LaCrO4 [I41/amd] by r2SCAN+U => volumetric mass density 4.71 g/cc, energy above the convex hull of competing phases -1 meV per atom
lithium calcium magnesium nitride Li<sub>3</sub>CaMg<sub>2</sub>N<sub>3</sub> [R3m, No. 160] by r²SCAN => volumetric mass density 2.39 g/cc, energy above the convex hull of competing phases 77 meV per atom, cohesion energy 3.44 eV/atom
TmPd3H [P63/mmc] by r²SCAN => volumetric mass density 11.47 g/cc, density of states at the Fermi energy 0.18 per eV per atom
cesium selenide [P4/mmm, No. 123] by rev-vdW-DF2 => volumetric mass density 3.89 g/cc, energy above the convex hull of competing phases 69 meV per atom [expt.: Cs2Se (phase not stated): density = 4.39 g/cm³ (pycnometric)]
Rh<sub>2</sub>TeS<sub>2</sub> [Pbcn, No. 60] by r²SCAN => volumetric mass density 7.37 g/cc, energy above the convex hull of competing phases 112 meV per atom, cohesion energy 4.27 eV/atom
rubidium sodium beryllium fluoride RbNaBe<sub>2</sub>F<sub>6</sub> [C2/c, No. 15] by GGA-PBEsol => volumetric mass density 3.05 g/cc
La-Cd-Bi compound LaCd<sub>4</sub>Bi<sub>4</sub> [P-3m1, No. 164] by r²SCAN => volumetric mass density 7.64 g/cc, energy above the convex hull of competing phases 64 meV per atom, cohesion energy 2.17 eV/atom, density of states at the Fermi energy 0.30 per eV per atom
magnesium hexafluorogermanate [R-3, No. 148] by r²SCAN => volumetric mass density 3.68 g/cc, energy above the convex hull of competing phases -122 meV per atom, cohesion energy 4.50 eV/atom
CaCu5-type Ir<sub>5</sub>Th by r²SCAN => volumetric mass density 18.75 g/cc, energy above the convex hull of competing phases 29 meV per atom, cohesion energy 7.39 eV/atom, density of states at the Fermi energy 0.99 per eV per atom
magnesium cobalt oxide Mg<sub>3</sub>CoO<sub>4</sub> [Pm-3m, No. 221] by PBE+U => volumetric mass density 4.19 g/cc
VCl2 [Fd-3m] by r2SCAN+U+rVV10 => volumetric mass density 3.11 g/cc, energy above the convex hull of competing phases -225 meV per atom [expt.: VCl2 (hexagonal, P-3m1): density = 3.09 g/cm³]
titanium tantalum oxide TiTaO<sub>4</sub> [Cmmm, No. 65], spin-unpolarized by GGA-PBE => volumetric mass density 7.11 g/cc, cohesion energy 7.16 eV/atom, density of states at the Fermi energy 0.72 per eV per atom
thorium manganese carbide ThMnC<sub>2</sub> [Amm2, No. 38] by r²SCAN => volumetric mass density 9.22 g/cc, energy above the convex hull of competing phases 18 meV per atom, cohesion energy 6.40 eV/atom, density of states at the Fermi energy 0.12 per eV per atom
manganese iron boride MnFe<sub>3</sub>B [Cmcm, No. 63] by r²SCAN => volumetric mass density 7.31 g/cc, cohesion energy 4.78 eV/atom, density of states at the Fermi energy 0.414 per eV per atom
LiTlSe2 [I-42d] by GGA-PBE => volumetric mass density 5.43 g/cc, energy above the convex hull of competing phases -2 meV per atom, cohesion energy 2.84 eV/atom
rubidium lutetium bromide RbLuBr<sub>4</sub> [P2/c, No. 13] by GGA-PBE => volumetric mass density 3.90 g/cc, cohesion energy 3.57 eV/atom
BiMnO3 [Pnma] by r²SCAN => volumetric mass density 8.58 g/cc, cohesion energy 4.47 eV/atom [expt.: BiMnO3 (perovskite): density = 8.43 g/cm³ (from unit-cell volume)]
ScAl2 [P63/mmc] by r²SCAN => volumetric mass density 3.05 g/cc, energy above the convex hull of competing phases 6 meV per atom, cohesion energy 4.26 eV/atom, density of states at the Fermi energy 0.56 per eV per atom [expt.: ScAl2 (Fd-3m): density = 3.017 g/cm³ (X-ray density)]
Rb2CuVS4 [Fddd] by r2SCAN+rVV10 => volumetric mass density 3.32 g/cc, energy above the convex hull of competing phases -22 meV per atom, cohesion energy 4.09 eV/atom
thallium platinum selenide TlPt<sub>2</sub>Se<sub>3</sub> [P-3m1, No. 164] by HSE06+D3 => volumetric mass density 10.82 g/cc, energy above the convex hull of competing phases -51 meV per atom
sodium platinum germanide Na<sub>2</sub>PtGe [P6<sub>3</sub>/mmc, No. 194] by r2SCAN+rVV10 => volumetric mass density 6.55 g/cc, energy above the convex hull of competing phases 47 meV per atom, cohesion energy 3.46 eV/atom, density of states at the Fermi energy 0.53 per eV per atom
Sc-Rh-In compound Sc<sub>5</sub>Rh<sub>2</sub>In<sub>4</sub> [Pbam, No. 55] by r²SCAN => volumetric mass density 6.56 g/cc, energy above the convex hull of competing phases -5 meV per atom, cohesion energy 4.46 eV/atom, density of states at the Fermi energy 0.46 per eV per atom
W<sub>2</sub>CeCN<sub>2</sub> [C2/m, No. 12] by GGA-PBE => volumetric mass density 12.64 g/cc, energy above the convex hull of competing phases 139 meV per atom, cohesion energy 7.18 eV/atom, density of states at the Fermi energy 0.49 per eV per atom
HgPtC<sub>2</sub>N<sub>2</sub> [Aem2, No. 39] by r2SCAN+rVV10 => volumetric mass density 6.34 g/cc, energy above the convex hull of competing phases 280 meV per atom, cohesion energy 5.08 eV/atom
cesium cadmium palladium chloride Cs<sub>2</sub>CdPdCl<sub>6</sub> [Fm-3m, No. 225] by r2SCAN+rVV10 => volumetric mass density 4.30 g/cc, cohesion energy 3.14 eV/atom
CuSbCl6 [R3] by r2SCAN+rVV10 => volumetric mass density 3.34 g/cc, energy above the convex hull of competing phases 46 meV per atom, cohesion energy 2.72 eV/atom
cesium vanadium fluoride CsVF<sub>3</sub> [R-3m, No. 166] by r2SCAN+U => volumetric mass density 4.66 g/cc
Lu-Ni-Pd compound Lu<sub>6</sub>Ni<sub>2</sub>Pd [Immm, No. 71] by r²SCAN => volumetric mass density 10.71 g/cc, energy above the convex hull of competing phases 12 meV per atom, cohesion energy 4.79 eV/atom, density of states at the Fermi energy 0.84 per eV per atom
thorium cobalt phosphide ThCoP [P6<sub>3</sub>/mmc, No. 194] by r²SCAN => volumetric mass density 9.90 g/cc, energy above the convex hull of competing phases 53 meV per atom, cohesion energy 5.79 eV/atom, density of states at the Fermi energy 0.73 per eV per atom
bismuth telluride [P-3m1, No. 164] by r2SCAN+rVV10 => volumetric mass density 7.44 g/cc, energy above the convex hull of competing phases 10 meV per atom, cohesion energy 2.78 eV/atom [expt.: Bi2Te3 (R-3m): cohesive energy = 2.34 eV per atom (heats of formation); Bi2Te3 (hexagonal, R-3m): density = 7.74 g/cm³ (298 K)]
titanium(III) phosphate [I4<sub>1</sub>/amd, No. 141] by r²SCAN => volumetric mass density 3.90 g/cc, energy above the convex hull of competing phases 52 meV per atom, cohesion energy 5.98 eV/atom
yttrium platinum germanide Y<sub>2</sub>Pt<sub>3</sub>Ge<sub>5</sub> [Ibam, No. 72] by r²SCAN => volumetric mass density 10.03 g/cc, energy above the convex hull of competing phases 34 meV per atom, cohesion energy 5.28 eV/atom, density of states at the Fermi energy 0.28 per eV per atom